DFT results

According to r²SCAN+rVV10, one Na atom on free-standing pristine graphene, at 6% biaxial tension (where it lands) (remark: the spin state depends on the k-mesh) has a m_Hirshfeld(Na) of 0.00 μB and a M_tot of 0 μB.